DFT results

Crystal; Symmetry; Case; Functional; Volume [Å^3/atom]
triclinic Ge₄Nb₅; P1; -; r²SCAN; 17.1
orthorhombic Nd₂Ni₂Sn; Immm; -; GGA-PBEsol; 20.7
tetragonal Er₃Ir₇Si₇Sr; P4/nmm; -; r²SCAN; 17.5
Si2C2H; P3m1; -; r2SCAN+rVV10; 10.2
Rb2PbTe2; Ibam; -; r²SCAN; 47.2
Ta2CuN; P63/mmc; -; r²SCAN; 13.4
tetragonal F₁₂K₈MgO₃TaTl₃; I4mm; -; r²SCAN; 17.9
monoclinic TeTh₃; C2/m; spin polarization neglected; r²SCAN; 31.3